crystal & space group & system & functional & remark & ²⁷Al C$_Q$ [MHz] & integrated spin magnetization in the atom's Voronoi volume [electrons] \\
\hline
wurtzite AlN & - & complex formed by a substitutional hafnium impurity at the aluminum site and the hydrogen interstitial, charge -1, spin 1/2, about C1 symmetry, nucleus: Al with 4 N at 1.87 to 1.90 Å, 5.25 Å from the atom with the most spin & r2SCAN on HSE06 geometries & - & 2.23 & 0.009 \\
alpha-Al$_2$O$_3$ & R$\bar{3}$c & complex formed by a substitutional yttrium impurity at the aluminum site and a missing aluminum atom, charge 0, spin 1/2, about C1 symmetry, nucleus: Al with 6 O at 1.82 to 2.00 Å, 1.87 Å from the atom with the most spin & r2SCAN on HSE06 geometries & a lower, rearranged state exists & -2.33 & -0.007 \\